Simulation summary

Task: estimate the DD-PBE0 result for RbCsO (F-43m, #216).
Answer: calculated smallest valence-to-conduction band gap at the same k-point 4.141 eV and median ħω of optical transitions 8.981 eV

Q: What does PET-MAD-S 1.6 (machine-learned potential) give for Ca3N2 (P-3m1, #164)?
A: The average volume per atom is 17.3 Å^3/atom.